Simulation summary

| Crystal | Method | Remark | log10 k$_{HPL}$ at 100 °C (k in cm³/molecule/s) | log10 k$_{HPL}$ at 200 °C (k in cm³/molecule/s) | log10 k$_{HPL}$ at 300 °C (k in cm³/molecule/s) | log10 k$_{HPL}$ at 400 °C (k in cm³/molecule/s) |
|---|---|---|---|---|---|---|
| ligand redistribution Zn(CH$_3$)$_2$(g) + SiH$_2$Cl$_2$(g) → Zn(CH$_3$)Cl(g) + SiH$_2$ClCH$_3$(g) | transition-state theory with Eckart tunneling on PBE0-D3(BJ)//ωB97X-D3(BJ) | not checked against measurements | -27.1 | -24.4 | -22.6 | -21.3 |
| the gas-phase ligand exchange SiCl4 + Al(N(CH3)2)3 → SiCl3N(CH3)2 + Al(N(CH3)2)2Cl | transition-state theory with Eckart tunneling on r²SCAN-D4//ωB97X-D3(BJ) | not checked against measurements | -17.4 | -17.0 | -16.7 | -16.4 |